DFT results

Calculations on V_O near the a-Al2O3/a-InGaZn4O7 interface (layer: amorphous InGaZn4O7, distance from interface 1: 1.0 Å, bonded atoms: 1 Al + 2 Ga + 1 Zn) with HSE (remark: one site in one model; one charge is only metastable; the glass itself may hold the carrier; not converged with the cell's size; a lower structure may be missing; this method missed its lab check) yield an ε(+2/+1) − E_VBM, a-InGaZn4O7 of 3.21 eV, a trap level (+2/+1) below E_C of a-InGaZn4O7 of -0.74 eV, an ε(+2/+1) − E_VBM, a-Al2O3 of 3.03 eV, a trap level (+2/+1) below E_C of a-Al2O3 of 2.40 eV, an ε(+2/0) − E_VBM, a-InGaZn4O7 of 2.54 eV and a trap level (+2/0) below E_C of a-InGaZn4O7 of -0.07 eV.
With TASK, we obtain for O vacancy with added N near the amorphous HfO2/amorphous InGaZn4O7 interface (1.0 Å deep in a-HfO2, measured from interface 1) (remark: one site in one model; includes a wider rearrangement of the stack; the same calculation in HSE06 missed its lab check) an ε(+2/+1) − E_VBM, a-InGaZn4O7 of 1.09 eV and an ε(+1/-1) − E_VBM, a-InGaZn4O7 of 1.12 eV.